Q: What does r2SCAN give for monoclinic InTa3O9 (P21/m)?
A: The net spin moment is 0.00 μ_B/atom.

Task: estimate the r2SCAN result for the (001) surface of Sc4Ni2In5 (P2/m) (no spin).
Answer: E_vac − EF 4.00 eV

Q: What does r2SCAN give for hexagonal ordered W0.75Mo0.25S2 (P-6m2)?
A: The EPC constant λ at an n-type doping level of 0.05 electrons/atom (r2SCAN) is 0.81, the ω_log (r2SCAN, electron doping of 0.05 e/atom) is 15.4 meV, the superconducting critical temperature Tc at an electron doping of 0.05 per atom (anisotropic theory, r2SCAN) is 8.3 K and the r2SCAN superconducting transition temperature at a doping of 0.05 electrons per atom is 8.4 K.

Q: What does r2SCAN give for LaBiO2I2 (P4mm)?
A: The net spin moment is 0.00 μ_B/atom.

Task: estimate the r2SCAN result for tetragonal Fe6CoSi (P4/mmm).
Answer: bulk modulus B0 182 GPa

Q: What does r2SCAN give for tetragonal LuB2C2 (P4/mbm)?
A: The formation energy from the elements is -0.48 eV atom⁻¹.

Q: What does r2SCAN give for monoclinic HfTi2N (C2/m)?
A: The bulk modulus B0 is 149 GPa.

Q: What does r2SCAN give for the (101) surface of Zr2NbC2 (C2/m)?
A: The E_vac − EF is 3.43 eV.

Task: estimate the r2SCAN+rVV10 result for monoclinic Sr3Ga2P4 (C2/c).
Answer: κL along a at 300 K (BTE, r2SCAN) 2.70 W m-1 K-1, r2SCAN lattice thermal conductivity κL in the b direction at 300 K from the phonon Boltzmann equation 2.74 W m-1 K-1, c-axis κ_lat at 300 K from first-principles Boltzmann transport (r²SCAN) 2.43 W m-1 K-1, MFP below which phonons contribute 50% of κ_lat at 300 K (r²SCAN, BTE) 47.0 nm, average LTC at 300 K excluding isotope scattering, from r2SCAN Boltzmann transport calculations 2.63 W m-1 K-1 and r2SCAN BTE 4ph share of heat-carrying phonon scattering at T = 300 K 9.4 %

Q: What does r2SCAN give for the tetragonal Be2GeSiP4(211) surface (I-4)?
A: The surface energy per unit area is 1.28 J/m2.

Task: estimate the HSE06 result for monoclinic InAsTe3 (P21/m).
Answer: mean atomic volume 31.1 Å³/atom

Q: What does strained cells' levels (r2SCAN, without spin-orbit coupling) give for CdZnTeSe (R3m)?
A: The hole deformation potential is 2.3 eV.

Task: estimate the r2SCAN+U result for rhombohedral Zn3In2Te6 (R3).
Answer: Γ_4ph/Γ_total of heat-carrying phonons at 300 K (r2SCAN+U, BTE) 9.5 % and enhancement of lattice thermal conductivity by isotopic purification at 300 K (r2SCAN+U) 1.0 %

Q: What does HSEsol give for tetragonal Cu2MgSiTe4 (I-42m)?
A: The high-frequency dielectric constant ε∞ is 8.13, the lowest Γ-point optical vibrational wavenumber is 50 cm-1 and the wavenumber of the highest vibrational mode at the Brillouin zone center with TO–LO splitting is 389 cm-1.

Task: estimate the phonons alone in r2SCAN, at 300 K result for B2 CaCd (Pm-3m) (spin-orbit: if heavy).
Answer: phonon contribution to the electrical resistivity at 300 K at the r2SCAN level, with any spin-orbit coupling (SOC) correction included 10.79 μΩ cm and electron mean free path λ at 300 K (r2SCAN, with any SOC correction) 10.1 nm

Q: What does r2SCAN give for rhombohedral ordered ZnSe0.25S0.75 (R3m)?
A: The ε_elec from r2SCAN is 5.67.